Simulation summary

When RuMo$_2$ (space group No. 139) is calculated with rMS-RPBEl, the enthalpy of formation is 0.22 eV per atom.
When YAuO2 (space group R-3m) is calculated with MACE-MPA-0 (machine-learned potential), the enthalpy of formation is -2.36 eV per atom.
We ran r2SCAN+D3(BJ) on La$_3$SrBa$_2$N$_3$O$_3$ (space group No. 8) and found that its harmonic average of the effective mass of holes over crystal directions is 1.097 m0, its highest phonon frequency at q = 0 for the cell used in the calculation is 461.7 1/cm and its ΔE$_{mix}$ vs. R3m BaLaNO and R3m SrLaNO is 4.149 meV atom⁻¹.
We ran DFT-HSE06 on NbRh (space group P2/m) (at 6 GPa) and found that its density of states N(E) averaged over approximately E$_F$ ± 0.2 eV is 0.761 states/eV per atom.